Computed values

r2SCAN on HSE06 geometries gives an oxygen divacancy (V_O–V_O) in InGaZnO₄ in P2/m (Ga and Zn ordered in rows, charge +1, spin 1/2, on the O site with 3 In and 1 Zn at a mean 2.12 Å and the O site with 3 In and 1 Zn at a mean 2.12 Å, about C2h symmetry) (remark: this charge is never the stable one) a spin population summed over all Ga atoms of 0.02 electrons, a spin population summed over all In atoms of 0.42 electrons, a spin population summed over all O atoms of 0.41 electrons and a spin population summed over all Zn atoms of 0.15 electrons. HSE06 on r2SCAN geometries predicts that an O atom (bonded to 1 In and 2 Zn at 1.88 to 2.07 Å) in indium zinc oxide (amorphous, 1 In per 2 Zn) (sample 6, generated by quenching, no defect introduced) (remark: such values missed their lab check; a learned potential made the glass) has a C_Q (e²qQ/h) of ¹⁷O of 4.18 MHz. PBEsol gives random substitution of scandium by argon in Al₃Sc in Pm3̄m (concentration 12% on the scandium sublattice, 2.9 per 100 sites overall) a minimum Ar–Ar nearest-neighbor distance of 3.99 Å, a closest Ar···Sc contact of 4.05 Å, a closest Ar···Al contact of 2.84 Å, a minimum Sc–Sc nearest-neighbor distance of 3.97 Å, a closest Sc···Al contact of 2.82 Å and a minimum Al–Al nearest-neighbor distance of 2.80 Å. HISS predicts that C substituting for O together with added H near the amorphous SiO₂/amorphous InGaZnO₄ interface (structural model 2) (in the amorphous InGaZnO₄, 1.9 Å away from interface 1) (remark: one site in one model; one charge is only metastable; the glass itself may hold the carrier; the passivant doesn't stay bonded at the defect; includes a wider rearrangement of the stack; an unsure charge correction; its depth differs with its charge; the same calculation in HSE06 missed its lab check) has a +7/+5 trap level above the valence band edge of amorphous InGaZnO₄ of 3.76 eV. r2SCAN+rVV10 gives the etch step (*Si)3SiBr + H2O(g) → (*Si)2SiBr(OH) + *SiH (H2O breaking the Si-Si back bond) on Si(111) with a monolayer of H (one on each outermost Si atom) (in-plane cell area of 1.15 nm²) a newly formed Si–O bond distance in the product state of 1.67 Å and a newly formed Si–H bond distance in the product state of 1.51 Å. r2SCAN gives the Ga–Mo complex (Ga_In–Mo_In) in bixbyite In₂O₃ (In site (6 × O, 2.13–2.23 Å), q = +3) (remark: such values missed their lab check) an initial-state O 1s ΔBE referenced to the defect-free host (1 atom, distance to defect center 2.9 Å, algebraic minimum over 2 nonequivalent sites at that distance) of 1.03 eV, an initial-state ΔE_B(O 1s) w.r.t. perfect crystal (one atom at r = 2.9 Å from defect center, higher-valued of 2 site types at this r) of 1.31 eV, an initial-state O 1s core-level binding energy shift relative to the pristine crystal for an atom 3.5 Å from the defect center of 2.09 eV, an initial-state O 1s core-level binding energy shift relative to the pristine crystal for an atom 3.7 Å from the defect center of 1.15 eV, an initial-state O 1s core-level binding energy shift relative to the pristine crystal for an atom 3.9 Å from the defect center of 0.93 eV and an initial-state O 1s core-level binding energy shift relative to the pristine crystal for an atom 4.1 Å from the defect center of 1.25 eV. ωB97M-V/C-PCM//B3LYP-D4 predicts that HF-induced Si–C bond scission in Si(OH)₃–CH₃ (low-k OSG cluster model) in water (microsolvated by 6 extra waters, 1 mol/L etchant, associative route) (remark: this method missed its lab check) has a complexation free energy at 25 °C (reactant complex minus separated reactants) of 23.6 kJ mol⁻¹, a ΔG‡(TS1) vs. separated reactants (Si–F formation + H transfer, 25 °C) of 85.7 kJ mol⁻¹, a ΔG of the adduct intermediate with respect to the separate reactants at 25 °C of 31.4 kJ mol⁻¹, a ΔG(TS2) vs. separated reactants (Si–C scission, 3 H transfers, 25 °C) of 174.3 kJ mol⁻¹ and a relative Gibbs energy of the post-reaction complex (25 °C, separated reactants as zero) of -91.8 kJ mol⁻¹. HSE06 gives O-vacancy defect near the interface of an amorphous HfO₂ film on amorphous Al₂O₃ (0.1 Å from interface 1 in a-Al₂O₃, coordinated by 1 Al and 2 Hf) (remark: one site in one model; the glass itself may hold the carrier; the defect moves or rebonds away from this site; a lower structure may be missing; this method missed its lab check) a +2/-1 trap level above the valence band edge of amorphous HfO₂ of 4.89 eV, an E_CBM(a-HfO₂) − ε(+2/-1) of 0.66 eV, a +2/-1 trap level above the valence band edge of amorphous Al₂O₃ of 5.04 eV and an E_CBM(a-Al₂O₃) − ε(+2/-1) of 0.40 eV.